Simulation summary

Al₂AsP in No. 115, uniaxial strain ∥ [001]: +1.5% | LDA | average transverse strain: -0.495 %